First-principles data

| crystal | space group | system | functional | remark | result |
|---|---|---|---|---|---|
| AlBrCl3 adsorbed on Al-terminated γ-TiAl(110) | - | - | r2SCAN+rVV10//rev-vdW-DF2 | the same calculation in rev-vdW-DF2 missed its lab check; the slab's lower magnetic state isn't used | formation energy (reference phases: Al(s), HBr(g), HCl(g), H2(g)) -6.37 eV |
| B20 CoSi | P213 | - | DFT (PBEsol) | not checked against measurements | SF, summed over both spins 3.08 Å⁻²; Fermi velocity averaged over the Fermi surface 1.78 ×10⁵ m/s; density of states at the Fermi level 0.158 states/(eV atom) |
| N on O's site in amorphous In-Zn oxide (In:Zn = 1:5) | - | at an O site originally bonded to Zn at 1.94 Å, Zn at 1.96 Å, Zn at 1.96 Å, Zn at 2.03 Å | hybrid DFT (HSE06) | a learned potential made the glass; not checked against measurements, and a related check on crystals missed; the RPA puts such levels lower in energy; one site in one model | trap depth Ec − Et (-/+) 0.80 eV |
| wurtzite-structure AlN containing 25 at.% magnesium and 12.5 at.% tantalum relative to total cations | - | stress-free, one quasi-random Al30Mg12Ta6N48 cell | r2SCAN+rVV10 | the same calculation in HSE06 missed its lab check | calculated band gap (counting any defect levels) 1.9 eV |
| Pca2₁ ZrO2 with 6.25% Sc on cation sites, compensated by vacancies on 1.56% of O sites | - | (111) film at -3% biaxial strain, one quasi-random Zr30Sc2O63 cell, single domain, axis 1 the long one and 3 along the polarization as counted from fluorite | DFT (r2SCAN) | not checked against measurements | elastic stiffness coefficient c44 (Voigt notation) 81 GPa; elastic stiffness coefficient c55 (Voigt notation) 85 GPa; elastic stiffness coefficient c66 (Voigt notation) 119 GPa |
| amorphous In-Ga-Zn oxide (In:Ga:Zn = 2:1:2) | - | O atom (neighbours Ga at 1.80 Å (which has 4 O), In at 2.11 Å (5 O), In at 2.17 Å (5 O); 1.6 Å from the defect) at an O vacancy (charge +2; the missing O was bonded to 2 In, 1 Ga and 1 Zn; nearest metals Zn at 2.0 Å, Ga at 2.4 Å, In at 2.4 Å, In at 2.4 Å and Zn at 3.2 Å), 1 eV broadening, energy scale calibrated to ZnO's measured peak | r2SCAN with half a core hole | such values missed their lab check; a learned potential made the glass; includes a lasting rearrangement of the glass | oxygen K-edge XAS onset (0.25 Mb cross-section threshold) 531.80 eV; normalized first moment of the O K-edge XAS spectrum over 528–548 eV 538.89 eV; photon energy of the 1st of 4 absorption maxima at the oxygen K edge 533.9 eV; energy of the 2nd of 4 peaks in the O K-edge XANES 536.4 eV; energy of the 3rd of 4 absorption maxima at the oxygen K edge 540.8 eV; O K-edge NEXAFS peak position (4th of 4) 545.8 eV |
| the gas-phase reaction CH3C(CH3)C(CH3)CH3 → CH3C(CH3)CCH3 + CH3 | - | - | RPBE//PBE0-D3(BJ) | not checked against measurements | molar enthalpy of reaction at 298 K 351.3 kJ/mol |
| parallel bilayer InSe with AbbA BccB stacking | - | sites lettered from the bottom, anions in capitals, in an applied vertical field D/ε0, positive upward, atoms held fixed | r2SCAN+rVV10 | not checked against measurements | frozen-ion polarizability normal to the layers per area divided by the vacuum permittivity ε_0 (slope of potential jump vs. field) 14.37 Å |
| loss of one H atom from adsorbed CH2CNCH to the Ir(111) surface, leaving CH2CNC* and H* | - | - | RPBE//rev-vdW-DF2 | not checked against measurements | reaction energy relative to isolated adsorbed species, without coadsorbate interactions 0.29 eV |
| gas-phase reaction Fe(C2H4)(CO)4 → Fe(C2H4)(CO)3 + CO | - | - | a collision-limit estimate on CCSD(T)//PBE0-D3(BJ) | not checked against measurements; a ground state's spin is unsure; a large T1 diagnostic | upper bound on log10(k∞/s⁻¹) at 200 °C 1.1; upper bound on log10(k∞/s⁻¹) at 300 °C 4.4; upper bound on log10(k∞/s⁻¹) at 400 °C 6.7 |
| acetic acid adsorbed on bare α-Al2O3(0001) | - | coverage 0.73 per nm², reacted: split into C2H3O2 (on Al) and H (on O), 1 O-H bond opened | ωB97M-V//r2SCAN+rVV10 | other products may be lower | adsorption energy of the reacted state relative to the gas-phase molecule (negative if exothermic) -2.33 eV |
| H-passivated Ge(110) | - | reaction AsH3(g) + H* → AsH2* + H2(g) (exchange with a surface group; the two bonds swap partners) at a surface Ge atom, 1.36 nm² cell | r2SCAN+rVV10 | - | ZPE contribution to the surface reaction barrier Ea, referenced to the adsorbed reactant -0.06 eV; ZPE(TS) − ZPE(separated reactants) -0.03 eV; zero-point energy correction to the adsorption energy before reaction 0.03 eV; ZPE correction to the reaction energy, separated reactants → separated products -0.09 eV |
| reaction TiCl3Br(g) → TiCl2Br(g) + Cl(g) | - | - | B2GP-PLYP-D3(BJ)//ωB97X-D3(BJ) | not checked against measurements | BDE(0 K) 4.05 eV |
| TiI3/TiSi(210) (Si termination, lattice parameters b < c < a) | - | - | detailed balance with unit sticking on RPBE//rev-vdW-DF2 | the same calculation in rev-vdW-DF2 missed its lab check on binding energies | log10(k_des/s⁻¹) at 200 °C -3.3; log10(k_des/s⁻¹) at 300 °C 0.4; log10(k_des/s⁻¹) at 400 °C 3.0 |
| reaction AlHCl* → AlCl* + H* on NiAl(110) | - | - | non-spin-polarized r2SCAN+rVV10//rev-vdW-DF2 in VASP | the same calculation in rev-vdW-DF2 missed its lab check; these minima needn't be the lowest | forward barrier height from the neighbouring reactant-side minimum to the transition state 0.056 eV; reverse reaction barrier, Eb,rev, from the minimum reached by downhill relaxation from the TS to the product side 0.176 eV |
| reaction Ru(CH3C(O)CC(CH3)O)(acac)(CO)2* → Ru(acac)(CO)2* + CH3C(O)CC(CH3)O* on Al-terminated RuAl(100) | - | acac: acetylacetonate | r2SCAN+rVV10//rev-vdW-DF2 | this method puts whole depositions too far uphill; a bond is so stretched that an adsorbate may be little more than its pieces | reaction energy relative to isolated adsorbed species, without coadsorbate interactions -1.19 eV |
| vacancy on the O sublattice at the 180° ferroelectric domain wall on (010) in polar orthorhombic (Pca2₁) HfO2 | - | with the tetragonal pattern kept and the polar layers in register, at -1% biaxial strain across the polar axis, charge +2, defect at (0.25, 0.25, 0.25) of the non-polar parent's cell, 4-fold O site, one defect per 53 Å² of wall, wall moving with oxygen staying in its cation tetrahedron | PBEsol on r2SCAN+rVV10 geometries | not checked against measurements; the wall slides freely from some places; uncorrected for its images' field, which can attract the wall | overall activation energy for the domain wall to cross the defect, easier direction 1.032 eV; overall barrier to wall passage through the defect, higher-barrier direction 1.033 eV |
| P42/nmc tetragonal Hf0.5Zr0.5O2, Mg on 3.12% of cation sites, compensating O vacancies on 1.56% of O sites | - | clamped to the polar phase's (001) plane at 0% biaxial strain, in its own lowest orientation, one quasi-random Zr16Hf15MgO63 cell | r2SCAN+rVV10 | this method missed its lab check | ΔE vs. polar Pca21 film 43.5 meV per formula unit |
| precursor complex for gas-phase conversion of MoOCl4 and HOSiH2OSiH2OH into MoO(OSiH2OSiH2OH)Cl3 and HCl | - | singlet; path: proton relay through the neighboring OH; second reactant: a molecular model of a pair of neighbouring silanols; surface modeled: silica | PW6B95-D3(BJ)//ωB97X-D3(BJ) | not checked against measurements | H_rel (298 K, separated reactants as zero) -68.2 kJ/mol |
| gaseous SiH2(iPr-amd) | - | name: (N,N'-diisopropylacetamidinato)dihydridosilicon | ωB97M-V//ωB97X-D3(BJ) | not checked against measurements | adiabatic IE 4.18 eV |
| non-crystalline Si3N4 with 4.3 surface NH2 and 4.3 surface NH per square nanometer | - | inhibitor layer of acetylacetone (enol) (bound by Hacac + NH2* → C5H7O2* + NH3), 1.16 nm² cell | r2SCAN+rVV10 | this method missed its lab check on layers' densities and losses; one patch of a glass that a learned potential made; the slab has a lower form; this layer may not form | θ_sat, until sites run out or further molecules gain over 0.5 eV less than the first 3.4 molecules per nm² |
| MgO | - | P-for-O substitution (PO), net spin 0 μB at charge +3 and 1 μB at charge +2 | HISS | it has rearranged away from the named sites; one charge is never the lowest (negative U); this method missed its lab check | trap level Et − Ev (2+/3+) 3.18 eV; trap depth Ec − Et (2+/3+) 4.63 eV |
| gas-phase reaction TaCl4(acac) → TaCl4 + acac | - | acac: acetylacetonato | PBE0-D3(BJ) | - | Ta-L bond length in the reactant (L = leaving ligand, bound through O) 2.044 Å; Σ(Wiberg-Mayer bond orders) to the leaving ligand 1.13; Q_Bader(L), L = leaving ligand, reactant geometry -0.55 e; electronic bond dissociation energy without fragment relaxation 564 kJ/mol |
| amorphous In-Ga mixed oxide with a molar In-to-Ga ratio of 1:1 | - | O atom (bonded to 2 In and 1 Ga; 2.88 Å from the defect) at an O vacancy holding two H (charge +2; as one H on metal and a hydroxyl; the missing O was bonded to 1 In and 2 Ga; nearest metals In at 2.0 Å, Ga at 2.2 Å, Ga at 2.2 Å, Ga at 3.2 Å and In at 3.3 Å) | DFT (r2SCAN) | not checked against measurements; a learned potential made the glass; the structure isn't a minimum in HSE06; without the cell's charged background, about 0.2 eV higher per unit of positive charge; with the core hole its sign may differ | initial-state contribution to the O 1s binding energy shift from the average over O atoms in the defect-free film 0.40 eV; O 1s BE shift (initial state only, same atom, defective minus pristine) 0.11 eV |
| hcp Pb | P63/mmc | r2SCAN structure | DFT (PBEsol) | - | Fermi velocity averaged over the Fermi surface 13.0 ×10⁵ m/s |
| gas-phase reaction LaCl2(NMe2) → LaCl2 + NMe2 | - | - | PBE0-D3(BJ) | not checked against measurements | bond strength as the dissociation enthalpy at T = 298 K 355.8 kJ/mol; ΔS(298 K, 1 bar) for the reaction 171 J/(mol K) |
| attack of H3PO4 on Sn(OH)3-OSn(OH)2CH3 (a cluster representing a tin-oxo resist) that breaks the Sn–O bond in water | - | 3 further explicit waters, etchant at 1 mol/L, a path on which the metal first binds the new group | PBE0-D3(BJ)/SMD//B3LYP-D4 | this method missed its lab check; includes the metal's uptake of water; the metal may hold too few waters; forms with a further bridge, which can be much lower, were left out | ΔG of the reactant complex vs. separated reactants (25 °C) -33.9 kJ/mol; Gibbs free energy of the first transition state (Sn-O bond formation) relative to the separated reactants at 25 °C -24.5 kJ/mol; G(intermediate) − G(separated reactants) at 25 °C (bond intact, new non-aqua ligand on the metal) -78.1 kJ/mol; Gibbs energy ΔG of the post-reactive complex relative to the reactants at infinite separation (25 °C) -32.5 kJ/mol |
| gas-phase dissociative electron attachment e⁻ + 1-C4F8 → C2F5⁻ + C2F3 | - | parent molecule: octafluoro-1-butene | B2GP-PLYP-D3(BJ)//ωB97X-D3(BJ) | not checked against measurements | 0 K thermochemical limit for the reaction 2.71 eV |
| amorphous InGaZnO4 (a-InGaZnO4) | - | Ga atom (bonded to 4 O; 3.30 Å from the defect) at an O vacancy holding two H (charge +2; as one H on metal and a hydroxyl; the missing O was bonded to 1 In, 1 Ga and 1 Zn; nearest metals Zn at 1.9 Å, Ga at 2.0 Å, In at 2.5 Å, Ga at 2.7 Å and Ga at 3.1 Å) | DFT (r2SCAN) | not checked against measurements; a learned potential made the glass; without the cell's charged background, about 0.2 eV higher per unit of positive charge; with the core hole its sign may differ | initial-state contribution to the Ga 1s binding energy shift from the average over Ga atoms in the defect-free film -0.07 eV; Ga 1s BE shift (initial state only, same atom, defective minus pristine) 0.04 eV |
| gaseous Ta(OH) | - | name: hydroxotantalum | B2GP-PLYP-D3(BJ)//ωB97X-D3(BJ) | not checked against measurements; spin-contaminated; a ground state's spin is unsure | adiabatic IE 6.78 eV |
| wz-CoO(0001) with 5.7 bridging OH nm⁻², as a model of the native oxide on cobalt | - | reaction OH* + AcOH → OAc* + H2O (AcOH = acetic acid), 1.40 nm² cell, gas at 10 Pa | transition-state theory on r2SCAN+rVV10 | this method missed its lab check on sticking probabilities; an upper limit; no saddle was found; with estimated vibrations | lg of the reactive collision probability at the surface at 250 °C 0.0 |
| antimonselite (Sb2Se3) | - | Y-for-Sb substitution (YSb), on the 4c site with 6 Se neighbours at a mean 2.95 Å, in the growth that favours it most, with chemical potentials relative to the elements of -4.77 eV for Y and 0 eV for Sb | r2SCAN+rVV10 with HSE06 band edges | not checked against measurements | formation energy at the VBM for charge state +2 -0.28 eV; formation energy at the VBM for charge state +1 0.28 eV; formation energy at the VBM for charge state 0 0.26 eV; formation energy at the VBM for charge state -1 1.86 eV; formation energy at the VBM for charge state -2 2.84 eV; formation energy with the Fermi level at midgap 0.26 eV |